At the r2SCAN level, RuAs3 (#2) shows a unit-cell edge length a of 6.222 angstrom, a b-axis length of 6.330 angstrom, a c-axis length of 8.641 angstrom, a mass density of 7.385 g/cm³, a mean nearest-neighbour distance of 2.419 angstrom and a shortest interatomic distance of 2.401 angstrom.

According to r2SCAN, TaNb3Co6Cu2 (#8) has a unit-cell edge length a of 8.232 angstrom, a b-axis length of 4.803 angstrom and a c-axis length of 8.189 angstrom.